Simulation summary

BaPd(SeO₃)₂ [C2/c], T = 300 K; r2SCAN; a-axis κ_ph within one 100 nm crystallite: 0.74 W/(m·K); lattice contribution to the thermal conductivity along b within one grain of size 100 nm: 1.7 W/(m·K); c-axis lattice thermal conductivity of a single 100 nm grain: 1.2 W/(m·K)
ordered AlSb₀.₅P₀.₅ [P4̄m2], T = 600 K; r2SCAN+rVV10; a-axis κ_ph within one 100 nm crystallite: 11 W/(m·K); lattice contribution to the thermal conductivity along b within one grain of size 100 nm: 11 W/(m·K); c-axis lattice thermal conductivity of a single 100 nm grain: 6.1 W/(m·K)
TlHoS₂ [R3̄m], T = 300 K; r2SCAN+rVV10; a-axis κ_ph within one 100 nm crystallite: 2.0 W/(m·K); lattice contribution to the thermal conductivity along b within one grain of size 100 nm: 2.0 W/(m·K); c-axis lattice thermal conductivity of a single 100 nm grain: 0.89 W/(m·K)
LaZrSbO6 [P312], at 300 K; r2SCAN; a-axis κ_ph within one 100 nm crystallite: 4.1 W/(m·K); lattice contribution to the thermal conductivity along b within one grain of size 100 nm: 4.1 W/(m·K); c-axis lattice thermal conductivity of a single 100 nm grain: 3.5 W/(m·K)
Sr2PbO4 [Pbam], at 300 K; r2SCAN; a-axis κ_ph within one 100 nm crystallite: 3.6 W/(m·K); lattice contribution to the thermal conductivity along b within one grain of size 100 nm: 3.5 W/(m·K); c-axis lattice thermal conductivity of a single 100 nm grain: 5.6 W/(m·K)
BiGaSeO6 [P-31c], at 300 K; r2SCAN; a-axis κ_ph within one 100 nm crystallite: 4.1 W/(m·K); lattice contribution to the thermal conductivity along b within one grain of size 100 nm: 4.1 W/(m·K); c-axis lattice thermal conductivity of a single 100 nm grain: 3.1 W/(m·K)
MnTe2S6 [C2/m], at 300 K; r2SCAN+rVV10; a-axis κ_ph within one 100 nm crystallite: 0.52 W/(m·K); lattice contribution to the thermal conductivity along b within one grain of size 100 nm: 6.0 W/(m·K); c-axis lattice thermal conductivity of a single 100 nm grain: 0.98 W/(m·K)
ZnGaAlTe₄ [I4̄], T = 600 K; r2SCAN+rVV10; a-axis κ_ph within one 100 nm crystallite: 1.9 W/(m·K); lattice contribution to the thermal conductivity along b within one grain of size 100 nm: 1.9 W/(m·K); c-axis lattice thermal conductivity of a single 100 nm grain: 2.0 W/(m·K)
ordered SnSe₀.₅S₁.₅ [Cm], T = 300 K; r2SCAN+rVV10; a-axis κ_ph within one 100 nm crystallite: 2.1 W/(m·K); lattice contribution to the thermal conductivity along b within one grain of size 100 nm: 6.9 W/(m·K); c-axis lattice thermal conductivity of a single 100 nm grain: 6.6 W/(m·K)
MnV₂O₆ [C2/c], T = 300 K; r2SCAN+U; a-axis κ_ph within one 100 nm crystallite: 1.9 W/(m·K); lattice contribution to the thermal conductivity along b within one grain of size 100 nm: 1.9 W/(m·K); c-axis lattice thermal conductivity of a single 100 nm grain: 3.3 W/(m·K)
thenardite-type Cd₂SiO₄, T = 600 K; r2SCAN; a-axis κ_ph within one 100 nm crystallite: 1.6 W/(m·K); lattice contribution to the thermal conductivity along b within one grain of size 100 nm: 1.6 W/(m·K); c-axis lattice thermal conductivity of a single 100 nm grain: 2.0 W/(m·K)
Ba₃CoSb₂O₉ [P3̄m1], T = 600 K; r2SCAN+U; a-axis κ_ph within one 100 nm crystallite: 2.2 W/(m·K); lattice contribution to the thermal conductivity along b within one grain of size 100 nm: 2.2 W/(m·K); c-axis lattice thermal conductivity of a single 100 nm grain: 1.9 W/(m·K)